At the GGA-PBEsol level, a foreign Al atom on the (110) crystal face of cubic W (#229) ((5 4 1̄) vicinal without reconstruction, 11.6 Å wide terraces separated by steps running along [11̄1], Al–Al spacing 8.2 Å parallel to the steps) (remark: the same calculation in r2SCAN+rVV10 missed its lab check) shows a terrace-to-step segregation energy (lowest-energy site on each, positive for enrichment at steps) of 0.21 eV, a change in step formation energy per unit length when Al moves from a terrace site to a step site of -25 meV/Å, a base-10 logarithm of the occupation of the most favourable step site relative to the most favourable terrace site (dilute Boltzmann approximation, 25 °C) of 3.5, a base-10 logarithm of the occupation of the most favourable step site relative to the most favourable terrace site (dilute Boltzmann approximation, 200 °C) of 2.2 and a base-10 logarithm of the occupation of the most favourable step site relative to the most favourable terrace site (dilute Boltzmann approximation, 400 °C) of 1.5.

At the GGA-PBEsol level, the solute Ag on the (111) surface of Co (Fm-3m) (unreconstructed, with the B step (close-packed, with a triangular microfacet), on the vicinal (332) surface with terraces 11.3 Å wide, one Ag per 7.3 Å of step) (remark: the same calculation in r2SCAN+rVV10 missed its lab check) shows a terrace-to-step segregation energy (lowest-energy site on each, positive for enrichment at steps) of 0.50 eV, a change in step formation energy per unit length when Ag moves from a terrace site to a step site of -68 meV/Å, a base-10 logarithm of the occupation of the most favourable step site relative to the most favourable terrace site (dilute Boltzmann approximation, 25 °C) of 8.4, a base-10 logarithm of the occupation of the most favourable step site relative to the most favourable terrace site (dilute Boltzmann approximation, 200 °C) of 5.3 and a base-10 logarithm of the occupation of the most favourable step site relative to the most favourable terrace site (dilute Boltzmann approximation, 400 °C) of 3.7.